DFT results

Formula, Symmetry, Case, Method, Remark, Substitution energy [eV]
Sr2Pt4Ga3Si, #21, "substitutional Ge impurity at the Ga site (4-fold site), 1 out of 9", LDA, doubtful: it includes the strain energy of another functional's geometry, 0.15
NbSn3S7Se, #156, "substitutional Bi impurity at the Sn site (site 3 of 3), 1 out of 9", TM, doubtful: it includes the strain energy of another functional's geometry, 1.53